Simulation summary

4H-SiC (space group P63mc), interstitial C next to interstitial O, 4H polytype, charge -2, C1 symmetry; RPBE at r2SCAN's lattice; C–O bond length at the defect: 1.432 angstrom
α-alumina, Zr_Al–Cl_O, charge 0, spin 1, about C1 symmetry, nucleus: O with 3 Al at 1.79 to 1.90 Å and 1 Zr at 2.11 Å, 2.11 Å from the atom with the most spin; r2SCAN on HSE06 geometries (remark: the ground state is unsure; in a test radical the isotropic part was over 25% off the all-electron value); ¹⁷O isotropic hyperfine coupling constant: -3.18 MHz; anisotropic ¹⁷O hyperfine coupling constant b (A∥ = a + 2b): -2.88 MHz
low-cristobalite SiO2(101) with 4.9 single silanol groups per square nanometre, reaction O-GaEt2* + O3 → O-GaEt(OOOEt)* (oxidant's insertion; following O-H* + GaEt3 → O-GaEt2* + C2H6; the grafted Ga is bonded to one O and one OH of the surface), slab model with a 1.63 nm² lateral cell; r2SCAN+rVV10; ZPE(product) − ZPE(separated reactants): 0.14 eV
amorphous In-Ga-Zn oxide (In:Ga:Zn = 2:1:3), O atom (bonded to 2 In, 1 Ga and 1 Zn; 3.03 Å from the defect) at interstitial H (charge -1; as H on metal; nearest metals Zn at 1.7 Å, Zn at 1.7 Å, Zn at 2.5 Å, Zn at 2.7 Å and In at 3.0 Å); r²SCAN (remark: not checked against measurements; a learned potential made the glass; usually not the lowest form at this charge; includes a lasting rearrangement of the glass; without the cell's charged background, about 0.2 eV higher per unit of positive charge; with the core hole its sign may differ); O 1s binding energy shift without final-state effects, relative to the O average in the defect-free film: 0.39 eV; initial-state oxygen 1s core-electron binding energy minus that of the same atom without the defect: -0.30 eV
amorphous multicomponent oxide with In, Ga and Zn cations in a mole ratio of 4:1:1, O atom (bonded to 4 In; 3.60 Å from the defect) at an O vacancy (charge 0; the missing O was bonded to 4 In; nearest metals In at 1.9 Å, In at 2.2 Å, In at 2.3 Å, In at 2.7 Å and In at 3.9 Å); HSE06 on r2SCAN geometries (remark: such values missed their lab check; a learned potential made the glass); ¹⁷O quadrupolar coupling constant C_Q: -3.29 MHz
zincblende cadmium telluride (space group F-43m), O_i defect, ground-state configuration along the migration path; HSE06 (remark: a rival form or path lies close; not checked against measurements); minimum principal component of the elastic dipole tensor for q = 0 (positive = expansive): 2.4 eV; P2 (q = 0), elastic dipole tensor eigenvalue with P1 ≤ P2 ≤ P3 (positive for expansion): 2.5 eV; highest principal component of the elastic dipole tensor, P_max (charge state 0, positive for expansion of the host): 6.6 eV
gaseous Ru(CO)2(tBu-dad), name: dicarbonyl(1,4-di-tert-butyl-1,4-diazabutadiene)ruthenium; binary-encounter-Bethe (BEB) theory on Hartree-Fock orbitals with an ωB97M-V threshold (remark: not checked against measurements; a ground state's spin is unsure); kiz (Maxwellian, Te = 2 eV): 1.4e-15 m³/s; kiz (Maxwellian, Te = 3 eV): 8e-15 m³/s; kiz (Maxwellian, Te = 5 eV): 4.7e-14 m³/s; kiz (Maxwellian, Te = 10 eV): 2.5e-13 m³/s
decomposition Al(C2H5)I2* → AlI2* + C2H5* on θ-CuAl2(101) with Al/Cu termination; optB88-vdW//rev-vdW-DF2 (remark: this method puts whole depositions too far uphill); reaction energy E_rxn, non-interacting separate adsorbates: 0.31 eV
HfN (hafnium nitride) (space group Fm-3m), freestanding 0.64 nm (110) film, thickness of 4 atomic planes; RPBE on rescaled r2SCAN geometries (remark: not checked against measurements); energy ΔE above the bulk crystalline phase (T = 0 K): 0.560 eV per atom; effective surface energy γ_eff at 0 K (excess energy per nominal area): 2.44 J m-2
RuAl (space group Pm-3m), randomly placed Ru atoms on Al sites, 11.8 per 100 lattice sites, or 24% of the Al sites, begun with parallel moments; r2SCAN on PBEsol geometries (remark: this functional tends to overestimate metals' moments); Fermi-level DOS per atom: 0.52 states/(eV atom)
the gas-phase reaction Hf(CH3O)3Cp + SiH3NHSiH3 → Hf(N(SiH3)2)(CH3O)3 + CpH, second reactant: a molecular model of an imide bridge; surface modeled: silicon nitride; ωB97M-V//ωB97X-D3(BJ) (remark: not checked against measurements); ΔG_rxn (200 °C, 1 bar): 43.1 kJ/mol; ΔG_rxn (300 °C, 1 bar): 42.4 kJ/mol; ΔG_rxn (400 °C, 1 bar): 41.7 kJ/mol
Zr (zirconium) (space group P6_3/mmc), vacancy-mediated migration of Re, occupying the Zr lattice site, associated with a missing Zr atom; r²SCAN; μ(Re) at the transition state: 0 μB; relaxation volume at the saddle point: -23.3 Å³; minimum Re-Zr distance at the transition state: 2.52 angstrom
hydroxylated monoclinic ZrO2(-111), with 4.5 bridging OH per nm², C atom (bonded to O and Co; one of 6 alike) of intact adsorbed dicobalt hexacarbonyl tert-butylacetylene, coverage 0.75 per nm²; r2SCAN ΔSCF on r2SCAN+rVV10 geometries (remark: its lab check passed, but had no case like this; at best metastable, as a reacted form is lower; less sure, as electrons probably drifted into a level that the hole pulls down); C 1s BE (vs. E_vac of the adsorbate-free surface, one-point calibration to experiment): 292.49 eV
(110) face of GaSb with no preadsorbed species, etch step *SbH + HBr(g) → Br (on 1 Ga) + *SbH-H (HBr splitting its H-Br bond; once the site has reacted with 1 HBr), simulation box with 1.58 nm² in-plane area; r2SCAN+rVV10; Sb-H distance at the transition state (a bond that the reaction forms): 1.98 Å; bromine–hydrogen separation in the transition state for the bond that breaks: 1.80 angstrom; lower limit of the transition-state imaginary vibrational frequency: 399 cm^-1
vacancy-compensated Gd-doped ZrO2 in the antipolar Pbca structure, 12.5% Gd on cation sites, 3.12% V_O on O sites, in-plane lattice fixed to the polar phase's (001) plane at 0% biaxial strain, most stable orientation of this phase, one Zr28Gd4O62 special quasirandom structure; r2SCAN+rVV10 (remark: not checked against measurements; a more distorted form of the stress-free polar phase is lower); total energy relative to the ferroelectric orthorhombic (Pca2_1) film: -15.4 meV per formula unit
O_i defect in amorphous In-Ga-Zn oxide, cation ratio In:Ga:Zn = 2:1:2, charge -2, as an oxide ion, with O bonded to In at 1.99 Å, In at 2.13 Å, In at 2.14 Å, In at 2.29 Å; r²SCAN (remark: a learned potential made the glass); highest defect-mode frequency in the harmonic, fixed-host approximation: 665 cm^-1; Bader charge on that O atom: -1.28 e